Calculated properties

- α-cristobalite SiO2(101) surface with 4.9 single silanols/nm², etch step (*O)SiF3 + SF4(g) → *OSF3 + SiF4(g) (SF4 breaking the last Si-O back bond; once the site has reacted with 2 HF), 1.63 nm² surface cell: RPBE//r²SCAN+rVV10 (remark: r2SCAN+rVV10 missed its lab check on barriers) reaction barrier measured from the adsorbed initial state 1.85 eV, TS energy relative to isolated reactants 1.87 eV, Ea,rev (from adsorbed products) 1.50 eV
- bare Ir(111) facet, reaction TaCl5 → TaCl4* + Cl* (dissociative adsorption), 1.02 nm² surface cell: r²SCAN+rVV10 (remark: this method missed its lab check on barriers) activation energy with respect to the adsorbed reactant 0.23 eV, ETS relative to separated reactants -2.61 eV, Ea,rev 0.44 eV
- beta-Si3N4 (0001) surface, 6.0 NH2/nm² + 6.0 NH/nm², reaction N-BCl2* + N2H4 → N-BCl(NHNH2)* + HCl (co-reactant's ligand exchange; following N-H* + BCl3 → N-BCl2* + HCl; the grafted B is bonded to one NH of the surface), 1.50 nm² surface cell: ωB97M-V//r²SCAN+rVV10 with a CCSD(T) cluster correction (remark: r2SCAN+rVV10 missed its lab check on barriers) activation energy with respect to the adsorbed reactant 0.67 eV, ETS relative to separated reactants -0.46 eV, Ea,rev (from adsorbed products) 0.11 eV, max(Ej − Ei) over all states i and later states j of the reaction path, including the desorbed state 0.82 eV
- bare Cu(100) facet, reaction MoO2Cl2 → MoO2Cl* + Cl* (dissociative adsorption), 1.01 nm² surface cell: rev-vdW-DF2//r²SCAN+rVV10 (remark: r2SCAN+rVV10 missed its lab check on barriers) activation energy with respect to the adsorbed reactant 0.10 eV, ETS relative to separated reactants -1.30 eV, Ea,rev 0.15 eV
- otherwise adsorbate-free Si(001)-2×1 at +1.5% in-plane strain, reaction PH2* → PH* + H* (decomposition of an adsorbed fragment; the group's H moves to a surface Si atom that is two bonds from its site, and its P atom bonds to a surface Si atom that is bonded to its site) at the two atoms of one dimer (Si-PH2 and Si-H), 2.44 nm² surface cell: RPBE//r²SCAN+rVV10 (remark: r2SCAN+rVV10 missed its lab check on barriers; a bare dimer is flat rather than buckled in some state; a spin crossing wasn't calculated; on this stretched face a flat dimer may be lower) activation energy barrier (Ea) 1.04 eV, Ea,rev 0.90 eV
- Si0.5Ge0.5(100) (2×1) reconstruction with one H on each atom of the dimers, etch step (*Si)SiF3 + HF(g) + H2O(g) → *SiH + H2O(g) + SiF4(g) (HF breaking the last Si-Si back bond, with H2O as the proton's relay; once the site has reacted with 2 HF), one Si at the site starts with bonds of 1.58, 1.59 and 1.59 Å to F and 2.33 Å to another Si, simulation cell of 1.22 nm²: r²SCAN+rVV10 (remark: this method missed its lab check on barriers; one random arrangement of the alloy) reaction barrier with respect to the adsorbed reactant 1.17 eV, transition state energy with respect to the separated reactants 0.37 eV, reverse activation barrier relative to the adsorbed products 2.47 eV
- 4H-SiC(0001), with one H on each top Si atom, reaction Si-H* + Si2Cl6 → Si-Si(SiCl3)Cl2* + HCl (ligand exchange on a hydrogen-ended surface; SiCl3 = trichlorosilyl), 0.98 nm² supercell: HSE06-D3(BJ)//r²SCAN+rVV10 (remark: not checked against measurements; on the hexagonally stacked one of this polytype's two terraces) ΔE‡ relative to the adsorbed reactants 3.47 eV, TS energy relative to isolated reactants 2.87 eV, activation barrier for the reverse reaction, starting from the adsorbed products 2.39 eV, overall barrier Eb (biggest climb from any state to a downstream state, up to and including desorption) 3.47 eV
- Ge(110)-H surface, reaction SnH4(g) + H* → SnH3* + H2(g) (exchange with a surface group; the two bonds swap partners) at a surface Ge atom, 1.36 nm² surface cell: r²SCAN+rVV10 (remark: not checked against measurements) activation energy with respect to the adsorbed reactant 1.74 eV, ETS relative to separated reactants 1.56 eV, max(Ej − Ei) over all states i and later states j of the reaction path, including the desorbed state 1.74 eV
- amorphous HfO2 with 6.7 OH/nm², reaction C2F3O2* + H* → CF3COOH at a full inhibitor layer of CF3COOH (bound by CF3COOH + OH* → C2O2F3* + H2O; 4.2 per nm²), 1.19 nm² supercell: r²SCAN+rVV10 (remark: this method missed its lab check on layers' densities and losses; one patch of a glass that a learned potential made) kinetic barrier 1.66 eV, ΔE_rxn to the separated products 1.73 eV
- amorphous Al2O3 with 7.2 OH/nm², reaction CHO2* + H2 → HCOOH + H* at a full inhibitor layer of HCOOH (bound by HCOOH + OH* → CHO2* + H2O; 4.5 per nm²), 1.11 nm² supercell: ωB97M-V//r²SCAN+rVV10 (remark: r2SCAN+rVV10 missed its lab check on layers' densities and losses; one patch of a glass that a learned potential made; the slab has a lower form) energy barrier with respect to the adsorbed state 1.71 eV, ETS relative to the separated reactants 1.61 eV, energy change of reaction from isolated reactants to adsorbed products 1.29 eV, reaction energy between isolated reactants and isolated products 2.19 eV, by-product desorption energy 0.90 eV
- Al(111) with 3.6 Br per nm² on its terrace, etch step *AlBr2 + *Br → AlBr3(g) (the Al is an adatom, and takes Br from the terrace), 1.10 nm² cell: RPBE//r²SCAN+rVV10 (remark: not checked against measurements) forward activation energy 0.02 eV, reverse activation barrier relative to the adsorbed products 0.32 eV, largest cumulative energy rise from any state to a later one on the reaction and desorption pathway 0.30 eV
- clean Si(001)-2×1 with −3.0% in-plane biaxial strain, reaction As (second layer) + Si (top layer) → As (top layer) + Si (second layer) (direct exchange between the top two layers; the two bonded atoms swap places directly, with no adatom or vacancy to help), 2.22 nm² surface cell: r²SCAN+rVV10 (remark: not checked against measurements; a bare dimer is flat rather than buckled in some state) activation energy barrier (Ea) 0.99 eV, Ea,rev 2.03 eV, max(Ej − Ei) over all states i and later states j of the reaction path 0.99 eV
- clean 2×1 surface of pseudomorphic Si0.75Ge0.25(001) with the Si in-plane lattice parameter (in-plane strain −1.0%), reaction SiH2Cl2(g) → SiHCl2* + H* (dissociative adsorption) at the two atoms of one dimer (bare Si and bare Si), 2.36 nm² surface cell: RPBE//r²SCAN+rVV10 (remark: r2SCAN+rVV10 missed its lab check on barriers; one random arrangement of the alloy) activation energy with respect to the adsorbed reactant 0.32 eV, ETS relative to separated reactants 0.59 eV, Ea,rev 2.09 eV, max(Ej − Ei) over all states i and later states j of the reaction path 0.59 eV
- bare C54-TiSi2(001), reaction Ru(chd)(CO)3 → C9H7O3Ru* + H* (by C-H scission; Ru(chd)(CO)3 = tricarbonyl(1,3-cyclohexadiene)ruthenium), 1.57 nm² cell: optB88-vdW//r²SCAN+rVV10 (remark: r2SCAN+rVV10 missed its lab check on barriers; includes a rearrangement of the surface; the adsorbed molecule has a nearly broken bond; the slab has a lower form) energy barrier with respect to the adsorbed state 0.97 eV
- AlN(0001) with a mixed 3:1 NH2:NH3 termination, one group on every top Al atom, reaction N-H* + Hf(OiPr)4 → N-Hf(OiPr)3* + iPrOH (Hf(OiPr)4 = tetraisopropoxohafnium), 1.00 nm² supercell: optB88-vdW//r²SCAN+rVV10 (remark: r2SCAN+rVV10 missed its lab check on barriers; a lower path may exist; crowded by its periodic images; the polar slab has an unscreened field) energy barrier with respect to the adsorbed state 0.96 eV, ETS relative to the separated reactants -0.66 eV
- amorphous InGaZnO4 with a surface OH density of 6.9 nm⁻², reaction O-H* + SiCl4 → O-SiCl3* + HCl (first ligand exchange), 1.16 nm² supercell: HSE06-D3(BJ)//r²SCAN+rVV10 (remark: r2SCAN+rVV10 missed its lab check on barriers; a higher saddle may lie on the way; one patch of a glass that a learned potential made) ΔE‡ relative to the adsorbed reactants 0.48 eV, TS energy relative to isolated reactants -0.74 eV, activation barrier for the reverse reaction, starting from the adsorbed products 0.63 eV, overall barrier Eb (biggest climb from any state to a downstream state, up to and including desorption) 0.48 eV
- Mo(110)-(2×1)-O surface (0.5 ML, threefold hollow sites), reaction H2S → SH* + H* (dissociative adsorption), 1.12 nm² surface cell: RPBE//r²SCAN+rVV10 (remark: r2SCAN+rVV10 missed its lab check on barriers) activation energy with respect to the adsorbed reactant 0.27 eV, ETS relative to separated reactants 0.16 eV, Ea,rev 0.63 eV
- CaMgSi2O6 in non-crystalline form, reaction Si-O + H2O → Si-OH + H-O of one molecule with one Si-O bond, one site selected for a low-lying product, d(Si–O) = 1.91 Å, attacked Si with 5 O neighbors, leaving O with 2 Si and 1 Mg, ∠ at O = 93° and 138° from this bond: rev-vdW-DF2 on r²SCAN+rVV10 geometries (remark: barely checked against measurements; a learned potential made the glass; other bonds change too; probably about 0.2 eV too low, to judge by coupled cluster on molecules; the search is unsure in glasses with a metal; the highest of 2 saddles; includes the molecule's move from another atom, where it may react more easily) activation energy Ea from the lowest-energy pre-reaction state at the bond 0.95 eV
- Ru(0001) + 6.0 Cl nm⁻² (terrace), etch step *RuO3 + *Cl → RuO3Cl(g) (the Ru is an adatom, and takes Cl from the terrace), 1.01 nm² surface cell: r²SCAN+rVV10 (remark: not checked against measurements; a higher saddle may lie on the way; the saddle may be that of another motion) forward activation energy 0.99 eV
- MgF2(110) surface, ligand transfer F* + SiHCl(CH3)2 → Cl* + SiHF(CH3)2, which hands Cl to a top Mg atom (originally bonded to 5 F), 1.58 nm² surface cell: HSE06-D3(BJ)//r²SCAN+rVV10 (remark: r2SCAN+rVV10 missed its lab check on barriers) reaction barrier with respect to the adsorbed reactant 0.89 eV, transition state energy with respect to the separated reactants -0.18 eV, reverse activation barrier relative to the adsorbed products 0.47 eV
- hydroxylated wz-ZnO(0001) with 5.6 bridging OH per nm², reaction O-InMe2* + H2O → O-InMe(OH)* + CH4 (co-reactant's ligand exchange; following O-H* + InMe3 → O-InMe2* + CH4; the grafted In is bonded to one O and one OH of the surface), 1.08 nm² surface cell: ωB97M-V//r²SCAN+rVV10 (remark: r2SCAN+rVV10 missed its lab check on barriers; the polar slab has an unscreened field) activation energy with respect to the adsorbed reactant 1.21 eV, ETS relative to separated reactants 0.12 eV, Ea,rev (from adsorbed products) 1.59 eV
- amorphous Y2Si2O7, reaction Si-O + H2O → Si-OH + H-O of one molecule with one Si-O bond, at one 1.64 Å bond picked as typical, with the attacked Si bonded to 4 O, and the leaving O to 1 Si and 2 Y at angles of 97° and 124° to the bond: PBE0-D3(BJ) on r²SCAN+rVV10 geometries (remark: barely checked against measurements; a learned potential made the glass; other bonds change too; probably about 0.2 eV too low, to judge by coupled cluster on molecules; the search is unsure in glasses with a metal; the highest of 2 saddles; includes the molecule's move from another atom, where it may react more easily; a higher saddle may lie on the way) activation energy Ea from the lowest-energy pre-reaction state at the bond 1.50 eV
- clean (110) facet of W, reaction AlMe2(OiPr) → AlC4H10O* + CH3* (AlMe2(OiPr) = isopropoxodimethylaluminium), 1.13 nm² supercell: RPBE//r²SCAN+rVV10 (remark: r2SCAN+rVV10 missed its lab check on barriers; an unconfirmed saddle) energy barrier with respect to the adsorbed state 0.05 eV, ETS relative to the separated reactants -1.00 eV